Simulation summary

According to DFT-r2SCAN, Fe2Si in P-62m (at 1.5 GPa) has a density of states within about 0.2 eV of the Fermi level of 0.474 states/eV per atom, a spin polarisation near the Fermi level of -61.77 % and a largest spin moment on one atom of 2.556 μB. According to DFT-HSE06, Fe5Co in #38 (ε = +2.4% along [100], all other strain components zero) has a density of states within about 0.2 eV of the Fermi level of 0.420 states/eV per atom, a spin polarisation near the Fermi level of -52.92 % and a largest spin moment on one atom of 2.954 μB. At the v2-sregTM level, Al2Ru2La2C in #12 shows a density of states within about 0.2 eV of the Fermi level of 0.583 states/eV per atom. At the DFT-PBEsol level, MoZr2Sb in #123 shows a density of states within about 0.2 eV of the Fermi level of 0.674 states/eV per atom and a mean Fermi velocity of 4.258 10⁵ m/s. At the DFT-PBEsol level, PdTe5 in #12 shows a density of states within about 0.2 eV of the Fermi level of 0.283 states/eV per atom. According to SG4, Ga3PdPt2LaCa2 in #38 has a density of states within about 0.2 eV of the Fermi level of 0.555 states/eV per atom. At the DFT-HSE06 level, body-centered cubic Ta (under biaxial strain of +0.5% in the (111) plane) shows a density of states within about 0.2 eV of the Fermi level of 1.077 states/eV per atom, a mean Fermi velocity of 7.027 10⁵ m/s, an energy relative to the unstrained cell of 0.457 meV/atom and a mean in-plane stress, positive in tension of 1.101 GPa. At the DFT-PBEsol level, Ag4TeO5 in #87 shows a density of states within about 0.2 eV of the Fermi level of 0.263 states/eV per atom. At the WC level, InTa4C2As in #187 shows a density of states within about 0.2 eV of the Fermi level of 0.384 states/eV per atom. At the DFT-r2SCAN level, VNaCs2I6 in #164 (+3% shear deformation between [1-100] and [0001]) (remark: doubtful: the run may have ended in a false, metastable or unconverged electronic or spin state) shows a density of states within about 0.2 eV of the Fermi level of 0.545 states/eV per atom and a spin polarisation near the Fermi level of 99.96 %. According to DFT-HSE06, Al4Co3 in #139 (+1.5% biaxial strain parallel to (001), zero out-of-plane strain) has a density of states within about 0.2 eV of the Fermi level of 0.172 states/eV per atom, a spin polarisation near the Fermi level of 27.87 % and a largest spin moment on one atom of 1.672 μB. At the DFT-r2SCAN level, NbO2 in #141 (+3% biaxial strain parallel to (001), zero out-of-plane strain) shows a density of states within about 0.2 eV of the Fermi level of 0.317 states/eV per atom, an energy relative to the unstrained cell of 42.47 meV/atom and a mean in-plane stress, positive in tension of 17.79 GPa.